tetragonal Ga₄BAs₅ in I-4m2, +1% uniaxial strain along [100] by r2SCAN (remark: without LO-TO splitting) => highest optical phonon frequency at Γ 573 cm⁻¹
hexagonal Na₂Zn₂GeSn in P-6m2 by PET-OMat-S (machine-learned potential) => elastic tensor component C44 16.23 GPa, Hill-averaged Poisson ratio 0.264, longitudinal wave speed cL in a polycrystal 3.610 km s⁻¹, aggregate shear-wave velocity VS 2.044 km s⁻¹, θD from the mean sound velocity 244.7 K
CdZn3Te3Se in Pmm2 by MACE-MPA-0 (machine-learned potential) => ΔHf -0.52 eV/atom
LiAlTe2 in P3m1 by WC => average volume per atom 26.1 A^3/atom